crystal	symmetry	system	theory	remark	result
K2PdCl4	P4/mmm	neutral Cl vacancy, 28-atom cell	r2SCAN	-	mean outward shift of the defect site's first shell of neighbours 0.106 Å; largest shift of a host atom 0.234 Å
Ga$_{2}$NP (11-20) surface	P3m1	3.5 Å thick film	PBEsol+D3(BJ)	-	ionization potential 5.44 eV
Ti$_{2}$MnCo	P4/mmm	-	PBEsol	-	elastic Debye temperature 493.7 K
NaHg$_{2}$	-	thin (10-10)-oriented layer, ca. 14 Å thick, outermost mercury exchanged for aluminum	PBEsol	-	work function 4.14 eV
Zn2SSe	P3m1	Cd substituting for Zn (next to 1 S and 3 Se), 1 in 18	BLYP	doubtful: it includes the strain energy of another functional's geometry	substitution energy 0.32 eV
In$_{2}$GaSe$_{2}$S	Cm	freestanding sheet, thickness 1 layer	PBE+D3	doubtful	electron affinity 4.31 eV
Sr2Pb2Bi3Cl3	Cm	-	PBE	-	formation energy -1.07 eV/atom
cubic Sc$_{3}$In (111) surface	-	7.7 Å thick film	PBEsol	-	mean distance to the nearest neighbour 3.112 Å; distance between the film's outermost nuclei 5.219 Å; shortest distance between two atoms 3.101 Å
TiTaNb$_{2}$N$_{4}$	P3m1	neutral N monovacancy (next to 3 Ta and 3 Ti), biaxially strained by +1.5% in the (0001) plane, cell of 32 atoms	PBEsol	-	mean outward shift of the defect site's first shell of neighbours 0.012 Å; largest shift of a host atom 0.086 Å
ordered Hf$_{0.75}$Zr$_{0.25}$N	Cmmm	-	PBE	-	lattice constant a 6.438 Å; lattice constant b 9.103 Å; lattice constant c 3.216 Å
tetragonal InTe	I4/mcm	(100) surface, 12.9 Å film	LDA	doubtful: it includes the strain energy of another functional's geometry	surface energy 0.25 J/m2
trigonal Cs2ZnCdCl3Br3	P3m1	-	PBE	-	electron effective mass 0.39 m_e
Al$_{3}$BiO$_{6}$	R3	-	MACE-MPA-0 (machine-learned potential)	-	formation energy -2.59 eV/atom
L10 PdAu	-	-	rev-vdW-DF2	-	volume 16.2 Å³/atom
Pb$_{3}$Si$_{2}$C$_{3}$	-	neutral Pb monovacancy (next to 3 C) in a sheet, simulation box of 32 atoms	PBE	doubtful	work function 3.88 eV
Sb$_{6}$SSe$_{4}$Te$_{4}$	Cm	freestanding sheet, thickness 1 layer	r2SCAN+D3(BJ)	doubtful	ionization potential 5.39 eV
ordered PbS$_{0.6}$Se$_{0.4}$	R-3m	-	r2SCAN	-	volume 27.8 Å³/atom
TaNb2N3	P-6m2	neutral Nb vacancy, 24-atom cell	PBE	-	density of states within about 0.4 eV of the Fermi level 0.306 states/eV per atom
MnP-type nickel monogermanide (100) surface	-	10.6 Å thick film	RPBE	-	calculated band gap 0.00 eV
TiRhCl$_{6}$	C2	freestanding sheet, thickness 1 layer	PBE+D3(BJ)	doubtful: the cell's symmetry or starting geometry may have kept it from a lower structure	largest spin moment on one atom 0.678 μB
NbW$_{2}$S$_{3}$Se$_{3}$	-	neutral Se monovacancy (next to 3 W) in a sheet, supercell size: 27 atoms, reference: pure elements	PBEsol	-	formation energy 2.70 eV
Cs3TeH	Pm-3m	-	PET-OMat-S (machine-learned potential)	-	highest zone-centre vibration of the computed cell 652.5 cm⁻¹
NbSeTe	P3m1	-	PBE+D3(BJ)	-	lattice constant a 3.512 Å; lattice constant c 25.48 Å
ordered In$_{0.8}$Ga$_{0.2}$As$_{0.4}$Sb$_{0.6}$ (010) surface	Cm	6.7 Å thick film	PBEsol+D3	-	ionization potential 4.68 eV